First-principles data

Within DFT-r2SCAN, VAl2Ge (space group I4/mmm) is found to have a mass density of 4.98 g/cm3, an energy above the lowest-energy combination of other phases of 98 meV/atom, a cohesive energy E$_{c}$ of 4.11 eV/atom and an electronic DOS g(E$_{F}$) of 0.17 per eV per atom.

RbTl3Ca8CoTa10NbO39 (space group P1) was studied in DFT-r2SCAN, where its mass density equals 6.70 g/cm3 and its cohesive energy E$_{c}$ equals 6.54 eV/atom.

Cu$_{3}$O$_{2}$ (space group R$\bar{3}$m) was studied in DFT-r2SCAN, where its mass density equals 5.89 g/cm3, its energy above the lowest-energy combination of other phases equals 129 meV/atom, its cohesive energy E$_{c}$ equals 3.96 eV/atom and its electronic DOS g(E$_{F}$) equals 0.19 per eV per atom.

Within DFT-r2SCAN, Be$_{4}$ZnTe$_{5}$ (space group Cmc2$_{1}$) is found to have a mass density of 5.17 g/cm3, an energy above the lowest-energy combination of other phases of 13 meV/atom and a cohesive energy E$_{c}$ of 3.27 eV/atom.

Within DFT-r2SCAN, FeZrP (space group Pnma) is found to have a mass density of 6.78 g/cm3, an energy above the lowest-energy combination of other phases of 24 meV/atom, a cohesive energy E$_{c}$ of 5.59 eV/atom and an electronic DOS g(E$_{F}$) of 0.41 per eV per atom.

OsMn$_{5}$N$_{2}$ (space group Cmmm) was studied in DFT-r2SCAN, where its mass density equals 8.63 g/cm3, its energy above the lowest-energy combination of other phases equals 55 meV/atom, its cohesive energy E$_{c}$ equals 4.58 eV/atom and its electronic DOS g(E$_{F}$) equals 0.25 per eV per atom.

PbTa$_{3}$C$_{2}$S$_{2}$ (space group P6$_{3}$/mmc) was studied in DFT-r2SCAN, where its mass density equals 10.90 g/cm3, its energy above the lowest-energy combination of other phases equals 36 meV/atom, its cohesive energy E$_{c}$ equals 6.79 eV/atom and its electronic DOS g(E$_{F}$) equals 0.28 per eV per atom.

In the lab, VNa3O4 (cubic) shows a density of 2.722 g/cm³. VNa$_{3}$O$_{4}$ (space group Pmn2$_{1}$) was studied in DFT-r2SCAN, where its mass density equals 2.61 g/cm3, its energy above the lowest-energy combination of other phases equals -82 meV/atom and its cohesive energy E$_{c}$ equals 4.75 eV/atom.

Within r²SCAN+U, V$_{2}$Cr$_{2}$AlLiO$_{8}$ (space group Imm2) is found to have a mass density of 4.37 g/cm3 and an energy above the lowest-energy combination of other phases of 12 meV/atom.

ThBe$_{4}$N$_{4}$ (space group I4/mcm) was studied in SCAN, where its mass density equals 6.42 g/cm3.

Within DFT-r2SCAN, Sn3GeO8 (space group P2/m) is found to have a mass density of 6.77 g/cm3, an energy above the lowest-energy combination of other phases of 36 meV/atom and a cohesive energy E$_{c}$ of 4.85 eV/atom.

Within DFT-r2SCAN, Ag$_{11}$Sb (space group C2/m) is found to have a mass density of 10.02 g/cm3, an energy above the lowest-energy combination of other phases of 26 meV/atom, a cohesive energy E$_{c}$ of 2.82 eV/atom and an electronic DOS g(E$_{F}$) of 0.25 per eV per atom.

Within DFT-r2SCAN, LiB (space group P6$_{3}$/mmc) is found to have a mass density of 1.36 g/cm3, a cohesive energy E$_{c}$ of 4.09 eV/atom and an electronic DOS g(E$_{F}$) of 0.161 per eV per atom.

When ZrO2 (Fm-3m) is measured, the density is 5.89 g/cm³ (cubic, single crystal, synthetic gem cubic zirconia). When ZrO2 (phase not stated) is measured, the cohesive energy is 7.573 eV per atom (heats of formation). cubic ZrO2 (space group Fm-3m) was studied in DFT-r2SCAN, where its mass density equals 6.21 g/cm3, its energy above the lowest-energy combination of other phases equals 56 meV/atom and its cohesive energy E$_{c}$ equals 7.48 eV/atom.

MoPO4 (space group Cmcm) was studied in DFT-r2SCAN, where its mass density equals 4.57 g/cm3, its energy above the lowest-energy combination of other phases equals 19 meV/atom and its cohesive energy E$_{c}$ equals 5.53 eV/atom.

Within DFT-r2SCAN, TcReV$_{6}$ (space group I4/mmm) is found to have a mass density of 9.13 g/cm3, a cohesive energy E$_{c}$ of 5.52 eV/atom and an electronic DOS g(E$_{F}$) of 0.789 per eV per atom.